VZn6 [Fm-3m] by DFT (r2SCAN) → absorption cross section per particle volume (C_abs/V) for a small sphere immersed in water, 400 to 700 nm 11 μm²/μm³, absorption cross section per particle volume (C_abs/V) for a small sphere immersed in water, 700 to 1350 nm 6.8 μm²/μm³
Sc2Pd3Sn2 [R3m] by DFT (r2SCAN) → absorption cross section per particle volume (C_abs/V) for a small sphere immersed in water, 400 to 700 nm 15 μm²/μm³, absorption cross section per particle volume (C_abs/V) for a small sphere immersed in water, 700 to 1350 nm 8.0 μm²/μm³
La6Se5S [C2/m] by r²SCAN+rVV10 → absorption cross section per particle volume (C_abs/V) for a small sphere immersed in water, 400 to 700 nm 37 μm²/μm³, absorption cross section per particle volume (C_abs/V) for a small sphere immersed in water, 700 to 1350 nm 16 μm²/μm³
CaZn3 [Pnma] by DFT (r2SCAN) → absorption cross section per particle volume (C_abs/V) for a small sphere immersed in water, 400 to 700 nm 17 μm²/μm³, absorption cross section per particle volume (C_abs/V) for a small sphere immersed in water, 700 to 1350 nm 4.6 μm²/μm³